Computed values

| crystal | space group | system | method | remark | defect formation enthalpy ΔH$_f$ [eV] |
|---|---|---|---|---|---|
| hexagonal RbMgF3 | P63/mmc | neutral F vacancy (site 2 of 2), 30-atom cell, from the pure elements | DFT-PBEsol | - | 6.8 |
| C$_4$NbTaW$_2$ | #156 | neutral C vacancy (next to 3 Nb and 3 W), 32-atom cell, from the pure elements | DFT-PBEsol | - | 0.6 |
| Mo2S2SeTe | P3m1 | neutral Se-on-S antisite (site 1 of 2), under -3% of biaxial strain in the (0001) plane, 24-atom cell, from the pure elements | DFT (LDA) | doubtful: it includes the strain energy of another functional's geometry | 0.6 |
| sulvanite-type copper tantalum selenide | #215 | neutral Cu antisite on the Ta site, 32-atom cell, from the pure elements | DFT-PBE | - | 4.1 |